With r2SCAN+D4, we obtain for orthorhombic bismuth chloride (BiCl3) (Pnma, #62) (window: 120 400) a wavenumber of the most intense Raman band in the 120–400 cm⁻¹ region of 242 1/cm, a differential Raman cross-section per unit volume of the most intense peak between 120 and 400 cm⁻¹ of 1637.2 10⁻⁹ per cm and steradian, a total Raman dS/dΩ (non-LO modes, 120–400 cm⁻¹) of 3840.5 10⁻⁹ per cm and steradian, a Raman area ratio A_peak/A_total (strongest peak within 120–400 cm⁻¹ over full spectrum) of 36 % and a maximum phonon frequency ω_max at the Gamma point (no NAC) of 308 1/cm.
With PBEsol, we obtain for LiAlBr4 (P21/m) (window: 120 400) a wavenumber of the most intense Raman band in the 120–400 cm⁻¹ region of 203 1/cm, a differential Raman cross-section per unit volume of the most intense peak between 120 and 400 cm⁻¹ of 223.5 10⁻⁹ per cm and steradian, a total Raman dS/dΩ (non-LO modes, 120–400 cm⁻¹) of 285.9 10⁻⁹ per cm and steradian, an integrated intensity of the strongest Raman peak between 120 and 400 cm⁻¹ relative to the total above 50 cm⁻¹ (LO modes excluded) of 44 % and a maximum phonon frequency ω_max at the Gamma point (no NAC) of 414 1/cm.
With r2SCAN, we obtain for monoclinic potassium thorium niobium oxide (KTh2Nb3O12) (C2/c, #15) (window: 120 400) a wavenumber of the most intense Raman band in the 120–400 cm⁻¹ region of 292 1/cm, a differential Raman cross-section per unit volume of the most intense peak between 120 and 400 cm⁻¹ of 115.4 10⁻⁹ per cm and steradian, a total Raman dS/dΩ (non-LO modes, 120–400 cm⁻¹) of 581.7 10⁻⁹ per cm and steradian, a Raman area ratio A_peak/A_total (strongest peak within 120–400 cm⁻¹ over full spectrum) of 8 % and a maximum phonon frequency ω_max at the Gamma point (no NAC) of 826 1/cm.
Calculations on orthorhombic Rb2SbCl2F3 (Cmc21, #36) with r2SCAN (remark: with a line 83% as strong at 220 cm⁻¹) yield a wavenumber of the most intense Raman band in the 120–400 cm⁻¹ region of 187 1/cm.